First-principles data

The (010) face of Pd3As2 (#72) (thickness t = 20.5 Å) was studied in MGGAC, where its workfunction equals 4.90 eV.
The (10-11) face of Ca3Sn (#194) (thickness t = 8.2 Å) was studied in r2SCAN+SOC, where its workfunction equals 3.09 eV.
A free-standing 2D crystal of PdZrMoSe6 (#8) (1-layer) was studied in LDA (remark: doubtful), where its workfunction equals 5.74 eV.
Within LDA, the (110) face of BaSrPdAg (#216) (thickness t = 8.1 Å) is found to have a workfunction of 2.72 eV.